compound  space group  case  theory  result
La2FeAlO6  P4/mmm, No. 123  at 5 GPa  PBE  lattice parameter a 3.794 Å; cell parameter along the c axis 7.653 Å; ρ 6.883 g cm⁻³; mean nearest-neighbor separation 2.049 Å; shortest La–neighbor distance in the first coordination shell 2.683 Å; largest La–ligand distance in the first coordination shell 2.696 Å
CaCo11O16  P-4m2  -  PBE+U  lattice parameter a 5.808 Å; cell parameter along the c axis 8.263 Å